First-principles data

| compound | symmetry | case | functional | remark | mean electron mass [electron masses] |
|---|---|---|---|---|---|
| orthorhombic PbTiBa2O6 | Amm2 | -4.5% uniaxial strain parallel to [100] | r2SCAN+rVV10 | - | 0.72 |
| InGa3O6 | R3 | -2.25% uniaxial strain along [0001], other dimensions held | PBEsol | - | 0.21 |
| ordered In0.5Ga0.5S0.25Se0.75 | - | 2D sheet, +1.5% in-plane biaxial strain | GLLB-SC | - | 0.22 |
| orthorhombic Al2InPAs2 | Imm2 | - | TPSS | - | 0.11 |
| trigonal ordered In0.5Al0.5N | P3m1 | under +2.4% shear between [1-100] and [0001] | PBE | - | 0.12 |
| rhombohedral B6Sb | R-3m | - | PBE | - | 0.22 |
| Cd5HgS3Se3 | Cm | +3% biaxial strain in the (001) plane | PBEsol | - | 0.05 |
| wurtzite MgTe | P63mc | biaxially strained by +3% in the (10-10) plane, cell otherwise fixed | PBEsol | - | 0.16 |
| cubic TlO4Cl | F-43m | +3% equibiaxial strain in (001) | LDA | - | 0.75 |
| tetragonal TiSi4C5 | I-4m2 | - | PBE | doubtful | 1.85 |
| MgZn5O6 | P31m | -0.75% biaxial strain in the (0001) plane | PBE | - | 0.19 |
| monoclinic ordered Mg0.125Cd0.5Zn0.375O | Pm | -1.2% uniaxial strain parallel to [001] | revTPSS | doubtful: the gap is so narrow that the bands may be inverted | 0.07 |